Calculated properties

gaseous PHMe, name: hydrido(methyl)phosphorus by r2SCAN-D4//ωB97X-D3(BJ) (remark: not checked against measurements) -> vertical ionization energy 9.06 eV, adiabatic ionization energy 8.89 eV, vertical electron affinity 0.66 eV, adiabatic electron affinity 0.73 eV, anion vertical detachment energy 0.74 eV
isolated Ir atom on suspended single-layer h-BN containing a hexavacancy whose 6 edge atoms are each passivated by one H by r2SCAN+rVV10 (remark: this method missed its lab check; a lower state that displaces an atom of the sheet isn't counted) -> binding energy (at its deepest site, against the free atom, positive if bound) 1.38 eV, energy relative to bulk Ir (at its deepest site) 6.21 eV, energy relative to an adatom on the pristine sheet (at its deepest site) -0.31 eV
hydrogenation of the surface acac ligand to Hacac* by HCOOH*, leaving HCOO*, on Mo(321), Hacac: acetylacetone (enol), acac: acetylacetonate by RPBE//rev-vdW-DF2 (remark: not checked against measurements) -> reaction energy (each species adsorbed separately) -0.47 eV
wurtzite Al0.67Sc0.33N in which Zn replaces 6.25% of the cations and 2.08% of the N sites are left vacant for charge compensation, stress-free, one quasi-random Al29Sc16Zn3N47 cell, single domain by DFT-PBEsol (remark: the same calculation in r2SCAN+rVV10 missed its lab check) -> piezoelectric constant d33 30.5 pm/V, piezoelectric constant d31 -10.9 pm/V, piezoelectric constant d15 -3.1 pm/V, piezoelectric constant d33,f of a clamped film (along c) 15.21 pm/V
N2 on Si-terminated NbSi2(10-12) by r2SCAN+rVV10//rev-vdW-DF2 (remark: the same calculation in rev-vdW-DF2 missed its lab check) -> adsorption energy (negative if bound) -0.45 eV, formation energy (against NH3(g) and H2(g)) 1.54 eV
the gas-phase reaction CH2F2 → CH2F + F by r2SCAN-D4//PBE0-D3(BJ) -> bond dissociation enthalpy at 298 K 481.0 kJ/mol
V_O defect in the interface region of a-Al2O3 on a-InGa3Zn2O8, 2.6 Å into the amorphous InGa3Zn2O8 from interface 1, total charge +2, reaction: H in the O vacancy + H on a nearby anion → the vacancy + H2 by DFT (r2SCAN) (remark: one path at one site in one model; may include a change elsewhere in the stack; not checked against measurements) -> forward barrier 0.65 eV, reverse barrier 0.15 eV, reaction energy (final less initial state) 0.50 eV
amorphous InGaZnO4 quenched at 3 K/ps, O atom (neighbours Zn at 2.00 Å (which has 4 O), In at 2.24 Å (6 O), In at 2.25 Å (6 O), In at 2.26 Å (6 O); 2.58 Å from the defect) at interstitial H (charge 0; as H on metal; nearest metals Zn at 1.8 Å, Zn at 1.9 Å, In at 2.5 Å, Ga at 2.8 Å and Zn at 3.4 Å) by LAK on r2SCAN geometries (remark: a learned potential made the glass; the structure isn't a minimum in HSE06; this form is never the stable one in HSE06) -> net s spin on the atom (in its PAW sphere) 0.003 electrons, net p spin on the atom (in its PAW sphere) 0.085 electrons
4H-silicon carbide, V_C, 4H polytype, charge +1, spin 1/2, on the quasi-cubic site of C, about Cs symmetry by DD-PBE0 on HSE06 geometries -> net spin on all the C atoms 0.28 electrons, net spin on all the Si atoms 0.72 electrons
formation of W(SiF3)F5 from WF6 and SiF2 via gas-phase insertion by transition-state theory with Eckart tunneling on CCSD(T)//ωB97X-D3(BJ) (ωB97X-V for some structures) (remark: the same calculation in ωB97M-V missed its lab check on rates; may be far slower at low pressure; its basis overbinds saddles with such heavy atoms, so the barrier is probably too low) -> log10 of the rate constant in cm³ molecule⁻¹ s⁻¹ (100 °C, high-pressure limit) -22.1, log10 of the rate constant in cm³ molecule⁻¹ s⁻¹ (200 °C, high-pressure limit) -20.4, log10 of the rate constant in cm³ molecule⁻¹ s⁻¹ (300 °C, high-pressure limit) -19.2, log10 of the rate constant in cm³ molecule⁻¹ s⁻¹ (400 °C, high-pressure limit) -18.4
AlN(0001) with 0.75 ML OH and 0.25 ML H2O on the top-layer Al atoms, band of the O-H stretch of hydrogen-bonded OH2 bonded to Al (the 2nd highest in wavenumber of 6 such; one mode per cell), 1.0 nm² cell by rev-vdW-DF2 (remark: the slab has an unscreened polarization field) -> harmonic wavenumber 2882 cm-1
free pair of neutral copper and platinum atoms, lowest electronic state found, head-on collision, by centre-of-mass energy by scalar-relativistic r2SCAN (remark: not checked against measurements) -> distance of closest approach (at 300 eV) 0.876 Å, distance of closest approach (at 1000 eV) 0.658 Å, distance of closest approach (at 3000 eV) 0.4849 Å
Zr2Al2O7 in the amorphous state, reaction Al-O + H2O → Al-OH + H-O of one molecule with one Al-O bond, at one 1.81 Å bond picked as typical, with the attacked Al bonded to 5 O, and the leaving O to 1 Al and 2 Zr at angles of 112° and 133° to the bond by transition-state theory on r2SCAN+rVV10 (remark: not checked against measurements; a learned potential made the glass; other bonds change too; includes the molecule's move from another atom, where it may react more easily; rough, as the saddle's unstable mode wasn't resolved; the attacked bond doesn't fully break; a higher saddle may lie on the way; no tunnelling or back reaction) -> log10 of the prefactor in s⁻¹ (including the zero-point term, 25 °C) 13.4, log10 of the prefactor in s⁻¹ (including the zero-point term, 400 °C) 13.2, log10 of the prefactor in s⁻¹ (including the zero-point term, 900 °C) 13.1
gas-phase ion-pair formation e⁻ + HfEt(NMe2) → HfEt⁺ (rearranged) + NMe2⁻ + e⁻ by B2GP-PLYP-D3(BJ)//ωB97X-D3(BJ) (remark: not checked against measurements; the spin-orbit correction may lower a closed shell slightly too much) -> thermochemical threshold energy at 0 K 9.92 eV
HfO2/SiO2 (both amorphous) between (001)-oriented TiN electrodes with O added at an areal density of 1.7 nm⁻², Si atom (bonded to 3 O at 1.60 to 1.61 Å and 1 F at 1.63 Å; bonded to the added F; 3.6 Å into the amorphous SiO2 from the electrode's outer plane) at F on O's site (2.1 Å into the amorphous SiO2 from the electrode's outer plane) in a stack by PBEsol ΔSCF on r2SCAN geometries (remark: atoms' shifts narrowly missed their lab check; one small model of the interface; the frozen core made Si's shifts 12% too large in test molecules) -> core-level Si 2p binding-energy shift (relative to the same atom without the defect) 1.30 eV, initial-state part of the Si 2p shift (relative to the same atom without the defect) 0.95 eV, final-state (screening) part of the Si 2p shift (relative to the same atom without the defect) 0.35 eV
WYC2 in Pnma, No. 62, r2SCAN structure, axes b < a < c by hybrid DFT (HSE06) -> ballistic conductance per area (across the (001) plane) 0.341 ×10¹⁵ S/m², ballistic conductance per area (across the (100) plane) 0.241 ×10¹⁵ S/m², ballistic conductance per area (across the (010) plane) 0.390 ×10¹⁵ S/m², ballistic conductance per area (across the (110) plane) 0.362 ×10¹⁵ S/m², ballistic conductance per area (across the (101) plane) 0.281 ×10¹⁵ S/m², ballistic conductance per area (across the (011) plane) 0.383 ×10¹⁵ S/m²